Formula & Case & Functional & Remark & Result \\
\hline
β-Si$_{3}$N$_{4}$(10$\bar{1}$0) termination carrying 4.5 NH$_{2}$ + 4.5 NH per nm² & Cl atom (bonded to Al; accepting 2 H bonds from N) of intact adsorbed AlMe2Cl, 0.76 nm⁻² coverage & r²SCAN ΔSCF on r²SCAN+rVV10 geometries & its lab check passed, but had no case like this & core-level Cl 2p3/2 binding energy (from the vacuum level of the adsorbate-free surface, calibrated to one measured line) 203.19 eV \\
fluorinated wurtzite ZnO(10-10), with 11.9 F per nm² & Cl atom (in AlCl2; bonded to Al; Cl-Al 2.08 Å) of reacted AlCl3 (split into AlCl2 (on F and O) and Cl (on Zn)), coverage 0.75 per nm² & HSE06 ΔSCF on r²SCAN+rVV10 geometries & its lab check passed, but had no case like this; the surface is metastable, as it has a lower form; other products may be lower & core-level Cl 2p3/2 binding energy (from the vacuum level of the adsorbate-free surface, calibrated to one measured line) 205.23 eV \\
clean Cu(100) surface & Cl atom (bonded to Si, and to Cu of the surface) of intact adsorbed SiMe3Cl, 0.99 nm⁻² coverage & RPBE ΔSCF on r²SCAN+rVV10 geometries & its lab check passed, but had no case like this & core-level Cl 2p3/2 binding energy (from the Fermi level, calibrated to one measured line) 199.92 eV \\
hydroxylated (001) surface of anatase TiO$_{2}$ with 4.7 terminal OH groups per nm² & Cl atom (bonded to Si, and to Ti of the surface; one of 2 alike) of intact adsorbed SiCl4, 0.78 nm⁻² coverage & PBEsol ΔSCF on r²SCAN+rVV10 geometries & its lab check passed, but had no case like this; the real surface's full reconstruction is left out & core-level Cl 2p3/2 binding energy (from the vacuum level of the adsorbate-free surface, calibrated to one measured line) 204.66 eV \\
bare AlN(10-10) & Cl atom (bonded to Cl, and to Al of the surface) of intact adsorbed Cl2, coverage 1.08 per nm² & HSE06 ΔSCF on r²SCAN+rVV10 geometries & its lab check passed, but had no case like this; at best metastable, as a reacted form is lower; less sure, as electrons probably drifted into a level that the hole pulls down & core-level Cl 2p3/2 binding energy (from the vacuum level of the adsorbate-free surface, calibrated to one measured line) 205.12 eV \\
(001)-oriented monoclinic ZrO$_{2}$ after surface hydroxylation (7.5 × 10¹⁴ OH/cm² in bridging sites) & Cl atom (in AlCl2; bonded to Al) of the adsorbed product of the step O-H* + AlCl3 → O-AlCl2* + HCl, 0.93 nm⁻² coverage & PBEsol ΔSCF on r²SCAN+rVV10 geometries & its lab check passed, but had no case like this; the product may have lower forms & core-level Cl 2p3/2 binding energy (from the vacuum level of the adsorbate-free surface, calibrated to one measured line) 203.42 eV \\
bare monoclinic HfO2(001) & Cl atom (bonded to B, and to 2 Hf of the surface; one of 2 alike) of intact adsorbed BCl3, coverage 0.95 per nm² & HSE06 ΔSCF on r²SCAN+rVV10 geometries & its lab check passed, but had no case like this; the surface is metastable, as it has a lower form; at best metastable, as a reacted form is lower; a bond of the surface opens & core-level Cl 2p3/2 binding energy (from the vacuum level of the adsorbate-free surface, calibrated to one measured line) 205.23 eV \\
bare Al(111) & Cl atom (bonded to 2 Al of the surface; one of 2 alike) of the adsorbed product of the step WCl4* → WCl3* + Cl* (earlier: WCl5 dissociates at its bond to Cl), coverage 0.91 per nm² & r²SCAN ΔSCF on r²SCAN+rVV10 geometries & its lab check passed, but had no case like this; the product may have lower forms & core-level Cl 2p3/2 binding energy (from the Fermi level, calibrated to one measured line) 199.10 eV \\
Si0.5Ge0.5(100)-(2×1), with one H on each dimer atom & Cl atom (in Cl3Si; bonded to Si; one of 3 alike) of the adsorbed product of the step Si-H* + SiCl4 → Si-SiCl3* + HCl, coverage 0.82 per nm² & PBEsol ΔSCF on r²SCAN+rVV10 geometries & its lab check passed, but had no case like this; one random arrangement of the alloy; the product may have lower forms & core-level Cl 2p3/2 binding energy (from the vacuum level of the adsorbate-free surface, calibrated to one measured line) 204.35 eV \\
bare amorphous Al2O3 & Cl atom (bonded to B, and to Al of the surface; one of 2 alike) of intact adsorbed BCl3, coverage 0.90 per nm² & PBEsol ΔSCF on r²SCAN+rVV10 geometries & its lab check passed, but had no case like this; one small patch, and a learned potential made the glass; at best metastable, as a reacted form is lower; a bond of the surface opens & core-level Cl 2p3/2 binding energy (from the vacuum level of the adsorbate-free surface, calibrated to one measured line) 205.50 eV \\
bare β-Ga$_{2}$O$_{3}$ (010) surface & Cl atom (in CH3AlCl; bonded to Al, and to Ga of the surface) of reacted AlMe2Cl (split into CH3AlCl (on Ga and O) and CH3 (on Ga)), 0.73 nm⁻² coverage & HSE06 ΔSCF on r²SCAN+rVV10 geometries & its lab check passed, but had no case like this; the surface is metastable, as it has a lower form; other products may be lower & core-level Cl 2p3/2 binding energy (from the vacuum level of the adsorbate-free surface, calibrated to one measured line) 205.88 eV \\
α-cristobalite SiO$_{2}$(101) surface with 4.9 Cl atoms per nm² & surface Cl atom (bonded to O of the adsorbate; 0.6 Å above the adsorbate-free surface's top heavy atom) beside reacted O3 (turned into ClO3 (with Cl from the slab, on Si)), 0.61 nm⁻² coverage & HSE06 ΔSCF on r²SCAN+rVV10 geometries & its lab check passed, but had no case like this; other products may be lower; less sure, as electrons probably drifted into a level that the hole pulls down & core-level Cl 2p3/2 binding energy (from the vacuum level of the adsorbate-free surface, calibrated to one measured line) 205.96 eV \\